Simulation summary

Crystal & Space group & Case & Functional & Remark & Mean outward shift of the defect site's first shell of neighbours [Å] & Largest shift of a host atom [Å] \\
\hline
Sc4ZrAg3 & P4/mmm, tetragonal & neutral Ag vacancy (14-fold site), 32 atoms per supercell & DFT (r2SCAN) & - & -0.044 & 0.149 \\
Be2Y2SiO7 & P-421m & neutral Be-on-Si antisite, 48-atom cell & DFT (r2SCAN) & - & -0.010 & 0.049 \\
W2Fe3P & P63/mmc & neutral P vacancy, 36-atom cell & DFT (r2SCAN) & - & -0.087 & 0.101 \\
MgInBi & F-43m, cubic & neutral In vacancy, 24 atoms per supercell & DFT (r2SCAN) & - & -0.278 & 0.278 \\
LaIr2GeP & P4/nmm & neutral P vacancy, 30-atom cell & DFT (r2SCAN) & - & 0.138 & 0.360 \\
Ti4NbAl5 & Cm, monoclinic & neutral Ti vacancy (next to 9 Al and 3 Ti), 30 atoms per supercell & DFT (r2SCAN) & - & -0.018 & 0.175 \\
IrNi8 & I4/mmm, tetragonal & neutral Ir-on-Ni antisite defect (next to 1 Ir and 11 Ni), 27 atoms per supercell & DFT (r2SCAN) & - & 0.022 & 0.032 \\
CdGa2Se2Te2 & P1 & neutral Ga vacancy (site 2 of 2), 35-atom cell & DFT (r2SCAN) & - & -0.158 & 1.122 \\
Sr3Ta4O12 & Im-3, cubic & neutral O vacancy, 38 atoms per supercell & DFT (r2SCAN) & - & -0.037 & 0.111 \\
CaMgIn & P31m, trigonal & neutral Mg-on-In antisite defect (next to 3 Ca and 6 Mg), 27 atoms per supercell & DFT (r2SCAN) & - & 0.056 & 0.070 \\
Tl5Se2I & I4/mcm, tetragonal & neutral Se vacancy, 32 atoms per supercell & DFT (r2SCAN) & - & -0.027 & 0.142 \\
ScHfCo2 & P4/mmm, tetragonal & neutral Hf-on-Co antisite defect, 32 atoms per supercell & DFT (r2SCAN) & - & 0.042 & 0.201 \\
Pb3Cd3S4Se2 & Cm, monoclinic & neutral Pb vacancy (site 1 of 3), 36 atoms per supercell & DFT (r2SCAN) & - & 0.019 & 0.667 \\
Ag2CuPO4 & P1, triclinic & neutral O vacancy (site 3 of 4), 32 atoms per supercell & DFT (r2SCAN) & - & -0.131 & 0.848 \\
In3GaSe4 & P1 & neutral Se vacancy (site 2 of 8), 32-atom cell & r²SCAN+D3(BJ) & - & -0.193 & 0.466 \\
Sr8PtBi5 & I-4, tetragonal & neutral Bi vacancy (site 1 of 2), 28 atoms per supercell & DFT (r2SCAN) & - & 0.131 & 0.210 \\
Ni12P5 & P-1, triclinic & neutral Ni vacancy (12-fold site), 34 atoms per supercell & DFT (PBEsol) & - & -0.049 & 0.335 \\
YPt9Ga2 & P4/mmm, tetragonal & neutral Pt vacancy (site 4 of 4), 24 atoms per supercell & DFT (r2SCAN) & - & -0.070 & 0.325 \\
MnCo3Al4 & P4/mmm, tetragonal & neutral Al vacancy (14-fold site), 32 atoms per supercell & DFT (r2SCAN) & doubtful & -0.040 & 0.089 \\
ordered In0.25Al0.75N & Cmmm, orthorhombic & neutral N vacancy (next to 4 Al and 2 In), 32 atoms per supercell & DFT (r2SCAN) & - & 0.003 & 0.225 \\
ZrPtIn5 & P4/mmm, tetragonal & neutral In vacancy (11-fold site), 28 atoms per supercell & DFT (r2SCAN) & - & -0.075 & 0.363 \\
Zr3MoC2N2 & P1, triclinic & neutral Zr-on-Mo antisite defect, 32 atoms per supercell & DFT (r2SCAN) & - & 0.019 & 0.137 \\
Sr3Mn2O7 & I4/mmm, tetragonal & neutral O vacancy (site 3 of 3), 48 atoms per supercell & DFT (r2SCAN) & not the ground state & 0.059 & 0.184 \\
Nb3V8Al & P3m1, trigonal & neutral Al-on-Nb antisite defect (next to 4 Nb and 12 V), 36 atoms per supercell & DFT (r2SCAN) & - & -0.009 & 0.073 \\
BaFeRhAs2 & I-4m2, tetragonal & neutral Rh-on-As antisite defect, 25 atoms per supercell & DFT (r2SCAN) & - & -0.265 & 0.388 \\
YSc2Pd4In & R-3m, rhombohedral & neutral Sc-on-Y antisite defect, 32 atoms per supercell & DFT (r2SCAN) & - & -0.100 & 0.116 \\
UFe8Al4 & C2/m, monoclinic & neutral U-on-Fe antisite defect (site 2 of 2), 26 atoms per supercell & DFT (PBEsol) & doubtful & 0.016 & 0.482 \\
CaAgF4 & C2/c, monoclinic & neutral Ag vacancy, 24 atoms per supercell & DFT (r2SCAN) & - & 0.335 & 1.192 \\
TiV5Sb2 & P-4m2 & neutral V-on-Ti antisite, 32-atom cell & DFT (r2SCAN) & - & -0.017 & 0.051 \\
NbWMo2Co12 & Imm2, orthorhombic & neutral Mo-on-Co antisite defect (site 1 of 6), 32 atoms per supercell & DFT (r2SCAN) & - & 0.051 & 0.114 \\
Pd3Se4 & R-3m, rhombohedral & neutral Se-on-Pd antisite defect (next to 6 Se), 28 atoms per supercell & r²SCAN+rVV10 & - & 0.132 & 0.133 \\
Nb4Mn5Al & P4/mmm, tetragonal & neutral Mn vacancy (next to 6 Mn and 8 Nb), 40 atoms per supercell & DFT (PBEsol) & - & -0.008 & 0.154 \\